Task: estimate the DFT-PBEsol result for MnFe (Cmmm) (remark: doubtful).
Answer: density 8.830 g/cm³, mean distance to the nearest neighbour 2.435 Å, lattice constant a 3.468 Å, lattice constant b 10.38 Å, lattice constant c 3.473 Å and mean distance from the Fe site to its 12 nearest neighbours 2.451 Å

Q: What does DFT-r2SCAN give for rhombohedral scandium molybdenum sulfide (Sc₂MoS) (R3̄m, No. 166)?
A: The density is 4.840 g/cm³, the mean distance to the nearest neighbour is 2.664 Å, the lattice constant a is 3.337 Å, the lattice constant c is 23.26 Å and the mean distance from the Mo site to its 6 nearest neighbours is 2.881 Å.

Task: estimate the DFT-r2SCAN result for W2ZnC (R-3m).
Answer: density 14.22 g/cm³, mean distance to the nearest neighbour 2.299 Å, lattice constant a 2.901 Å, lattice constant c 21.40 Å and mean distance from the W site to its 3 nearest neighbours 2.130 Å

Q: What does DFT-r2SCAN give for BaPb2Te2Se (Immm)?
A: The density is 6.866 g/cm³, the mean distance to the nearest neighbour is 3.231 Å, the lattice constant a is 4.663 Å, the lattice constant b is 6.558 Å, the lattice constant c is 14.01 Å and the mean distance from the Ba site to its 6 nearest neighbours is 3.393 Å.

Task: estimate the DFT-PBEsol result for tetragonal MnFe₂Zn intermetallic (P4/mmm, No. 123).
Answer: density 8.714 g/cm³, mean distance to the nearest neighbour 2.430 Å, lattice constant a 3.969 Å, lattice constant c 5.613 Å and mean distance from the Zn site to its 8 nearest neighbours 2.431 Å

Q: What does DFT-PBEsol give for tetragonal Gd₆Cu₂ZnAg₃ intermetallic (I4mm, No. 107)?
A: The density is 9.071 g/cm³, the mean distance to the nearest neighbour is 3.044 Å, the lattice constant a is 4.988 Å, the lattice constant c is 21.48 Å and the mean distance from the Gd site to its first shell of neighbours is 3.222 Å.

Task: estimate the DFT-PBEsol result for hexagonal U₂NiHgSn₂ intermetallic (P6̄m2, No. 187).
Answer: density 13.09 g/cm³, mean distance to the nearest neighbour 2.753 Å, lattice constant a 4.918 Å, lattice constant c 5.892 Å and mean distance from the Hg site to its 11 nearest neighbours 3.103 Å

Task: estimate the DFT-r2SCAN result for Y2Ni3 (Cmce).
Answer: density 6.794 g/cm³, mean distance to the nearest neighbour 2.581 Å, lattice constant a 5.081 Å, lattice constant b 9.069 Å, lattice constant c 7.508 Å and mean distance from the Y site to its 15 nearest neighbours 3.110 Å

Q: What does DFT-r2SCAN give for CsWSO6 (P312)?
A: The density is 5.145 g/cm³, the mean distance to the nearest neighbour is 1.892 Å, the lattice constant a is 4.979 Å, the lattice constant c is 6.688 Å and the mean distance from the W site to its 6 nearest neighbours is 1.953 Å.

Q: What does DFT-r2SCAN give for tetragonal calcium cadmium platinum germanide (Ca₂CdPt₄Ge₃) (P4̄m2, No. 115)?
A: The density is 10.18 g/cm³, the mean distance to the nearest neighbour is 2.639 Å, the lattice constant a is 4.284 Å, the lattice constant c is 10.58 Å and the mean distance from the Cd site to its 4 nearest neighbours is 2.659 Å.

Q: What does DFT-HSE06 give for triclinic lanthanum scandium gallium oxide (La₄ScGa₃O₁₂) (P1̄, No. 2)?
A: The density is 6.834 g/cm³, the mean distance to the nearest neighbour is 2.067 Å, the lattice constant a is 5.545 Å, the lattice constant b is 5.583 Å, the lattice constant c is 7.863 Å and the mean distance from the Sc site to its 6 nearest neighbours is 2.070 Å.

Measurements on CrB2 (P6/mmm) find a density of 5.22 g/cm³ (pycnometry) and a = 2.969, c = 3.066 Å (θ, AlB2 type).
Q: What does DFT-r2SCAN give for AlB2-type chromium diboride?
A: The density is 5.178 g/cm³, the mean distance to the nearest neighbour is 1.917 Å, the lattice constant a is 2.984 Å, the lattice constant c is 3.061 Å and the mean distance from the Cr site to its 12 nearest neighbours is 2.305 Å.

Task: estimate the DFT-PBEsol result for cubic MoNi₇ intermetallic (Fm3̄m, No. 225).
Answer: density 9.581 g/cm³, mean distance to the nearest neighbour 2.495 Å, lattice constant a 7.056 Å and mean distance from the Mo site to its 12 nearest neighbours 2.495 Å

Experiment gives ZnSe (F-43m) a density of 5.27 g/cm³ (Irtran 4) and a = 5.67 Å (cubic).
Q: What does DFT-PBEsol give for cubic zinc selenide?
A: The density is 5.348 g/cm³, the mean distance to the nearest neighbour is 2.442 Å, the lattice constant a is 5.639 Å and the mean distance from the Zn site to its 4 nearest neighbours is 2.442 Å.

Q: What does DFT-PBEsol give for tetragonal ruthenium iridium rhodium silicide (Ru₄IrRhSi₂) (P4̄m2, No. 115)?
A: The density is 11.66 g/cm³, the mean distance to the nearest neighbour is 2.531 Å, the lattice constant a is 4.492 Å, the lattice constant c is 5.331 Å and the mean distance from the Ru site to its 8 nearest neighbours is 2.603 Å.

Task: estimate the DFT-r2SCAN result for tetragonal NbIr₂Al₅ intermetallic (I4/mmm, No. 139).
Answer: density 8.533 g/cm³, mean distance to the nearest neighbour 2.594 Å, lattice constant a 4.034 Å, lattice constant c 14.64 Å and mean distance from the Ir site to its 12 nearest neighbours 2.667 Å

Task: estimate the DFT-r2SCAN result for monoclinic Ca2 Ge2 Ir3 P2 Pd1 (C2, No. 5).
Answer: density 9.409 g/cm³, mean distance to the nearest neighbour 2.543 Å, lattice constant a 5.805 Å, lattice constant b 10.15 Å, lattice constant c 5.814 Å and β of the conventional cell 90.51 °

Task: estimate the DFT-r2SCAN result for tetragonal MgLaYAl intermetallic (P4₂/mmc, No. 131).
Answer: density 4.255 g/cm³ and mean distance to the nearest neighbour 3.283 Å

Task: estimate the DFT-r2SCAN result for trigonal Fe₇SnAl₄ intermetallic (P3̄m1, No. 164).
Answer: density 6.503 g/cm³, mean distance to the nearest neighbour 2.461 Å, lattice constant a 4.184 Å, lattice constant c 10.40 Å and mean distance from the Sn site to its 14 nearest neighbours 2.799 Å

Q: What does DFT-r2SCAN give for TaNi6Ge (P4/mmm)?
A: The density is 10.88 g/cm³, the mean distance to the nearest neighbour is 2.521 Å, the lattice constant a is 3.601 Å, the lattice constant c is 7.128 Å and the mean distance from the Ge site to its 12 nearest neighbours is 2.524 Å.

Task: estimate the DFT-r2SCAN result for rhombohedral indium thallium bromide (InTlBr₆) (R3̄, No. 148).
Answer: density 5.381 g/cm³, mean distance to the nearest neighbour 2.716 Å, lattice constant a 6.777 Å, lattice constant c 18.59 Å and mean distance from the Br site to its 2 nearest neighbours 2.751 Å

Q: What does DFT-HSE06 give for tetragonal SrHfSe₃ (strontium hafnium selenide) (I4/mcm, No. 140)?
A: The density is 6.279 g/cm³, the mean distance to the nearest neighbour is 2.735 Å, the lattice constant a is 7.094 Å, the lattice constant c is 10.57 Å and the mean distance from the Se site to its 2 nearest neighbours is 2.627 Å.

When Bi2Te3 (tellurobismuthite, R-3m) is measured, the density is 7.815 g/cm³.
Q: What does DFT-PBEsol give for orthorhombic Bi₂Te₃ (bismuth telluride) (Imm2, No. 44)?
A: The density is 7.693 g/cm³, the mean distance to the nearest neighbour is 2.986 Å, the lattice constant a is 4.382 Å, the lattice constant b is 16.72 Å, the lattice constant c is 4.718 Å and the mean distance from the Bi site to its 4 nearest neighbours is 3.084 Å.

Task: estimate the DFT-HSE06 result for cubic Cl1 F1 H8 P2 (F4̄3m, No. 216).
Answer: density 1.528 g/cm³, mean distance to the nearest neighbour 1.531 Å, lattice constant a 8.148 Å and mean distance from the P site to its 4 nearest neighbours 1.414 Å

Task: estimate the r2SCAN+D3(BJ) result for PdV2S6 (C2/m).
Answer: density 4.275 g/cm³, mean distance to the nearest neighbour 2.341 Å, lattice constant a 12.34 Å, lattice constant b 3.279 Å, lattice constant c 7.928 Å and β of the conventional cell 104.0 °

Q: What does DFT-r2SCAN give for orthorhombic B1 In3 Sb4 (Amm2, No. 38)?
A: The density is 5.710 g/cm³, the mean distance to the nearest neighbour is 2.576 Å, the lattice constant a is 4.395 Å, the lattice constant b is 8.837 Å, the lattice constant c is 12.61 Å and the mean distance from the Sb site to its first shell of neighbours is 2.600 Å.

Q: What does DFT-r2SCAN give for PdAu2 (Cmmm)?
A: The density is 16.63 g/cm³, the mean distance to the nearest neighbour is 2.833 Å, the lattice constant a is 4.107 Å, the lattice constant b is 12.31 Å and the lattice constant c is 3.954 Å.

Q: What does DFT-PBEsol give for monoclinic Ca1 O3 Sb1 (C2/m, No. 12)?
A: The density is 5.165 g/cm³, the mean distance to the nearest neighbour is 2.096 Å, the lattice constant a is 9.847 Å, the lattice constant b is 5.781 Å, the lattice constant c is 5.724 Å and the β of the conventional cell is 124.1 °.

Q: What does DFT-r2SCAN give for PdCu2Si (P4/mmm)?
A: The density is 8.647 g/cm³, the mean distance to the nearest neighbour is 2.567 Å, the lattice constant a is 3.630 Å, the lattice constant c is 3.813 Å and the shortest distance from Pd to another atom is 2.567 Å.

Experiment gives FeWO4 (ferberite, P2/c) a density of 7.6 g/cm³.
Q: What does DFT-r2SCAN give for FeWO4 (P-1)?
A: The density is 7.645 g/cm³, the mean distance to the nearest neighbour is 1.894 Å, the lattice constant a is 4.678 Å, the lattice constant b is 4.959 Å, the lattice constant c is 5.686 Å and the mean distance from the Fe site to its 4 nearest neighbours is 2.075 Å.

Task: estimate the DFT-HSE06 result for tetragonal calcium silver tin selenide (CaAg₂SnSe₄) (I4̄2m, No. 121).
Answer: density 4.835 g/cm³, mean distance to the nearest neighbour 2.614 Å, lattice constant a 6.392 Å, lattice constant c 11.61 Å and mean distance from the Se site to its 4 nearest neighbours 2.691 Å

Task: estimate the r2SCAN+rVV10 result for hexagonal rhenium niobium tungsten selenide (ReNb₂WSe₈) (P6̄m2, No. 187).
Answer: density 7.690 g/cm³, mean distance to the nearest neighbour 2.560 Å, lattice constant a 3.403 Å, lattice constant c 25.57 Å and mean distance from the Re site to its 6 nearest neighbours 2.515 Å